gas-phase reaction CF3I → CF3 + I by a collision-limit estimate on CCSD(T)//PBE0-D3(BJ) (remark: not checked against measurements) => log10 of an upper bound on the high-pressure rate constant in s⁻¹ at 200 °C -7.4, log10 of an upper bound on the high-pressure rate constant in s⁻¹ at 300 °C -3.2, log10 of an upper bound on the high-pressure rate constant in s⁻¹ at 400 °C -0.2
gas-phase reaction La(dmamp)3 → La(dmamp)2 + dmamp, dmamp: 1-dimethylamino-2-methyl-2-propoxo by a collision-limit estimate on ωB97M-V//PBE0-D3(BJ) (remark: not checked against measurements; the functionals disagree widely) => log10 of an upper bound on the high-pressure rate constant in s⁻¹ at 200 °C -36.9, log10 of an upper bound on the high-pressure rate constant in s⁻¹ at 300 °C -26.7, log10 of an upper bound on the high-pressure rate constant in s⁻¹ at 400 °C -19.5
gas-phase reaction BH2(OEt) → BH2 + OEt by a collision-limit estimate on r²SCAN-D4//PBE0-D3(BJ) (remark: not checked against measurements) => log10 of an upper bound on the high-pressure rate constant in s⁻¹ at 200 °C -42.1, log10 of an upper bound on the high-pressure rate constant in s⁻¹ at 300 °C -31.4, log10 of an upper bound on the high-pressure rate constant in s⁻¹ at 400 °C -23.9
gas-phase reaction AsFCl2 → AsCl2 + F by a collision-limit estimate on ωB97M(2)//PBE0-D3(BJ) (remark: not checked against measurements) => log10 of an upper bound on the high-pressure rate constant in s⁻¹ at 200 °C -31.7, log10 of an upper bound on the high-pressure rate constant in s⁻¹ at 300 °C -23.2, log10 of an upper bound on the high-pressure rate constant in s⁻¹ at 400 °C -17.3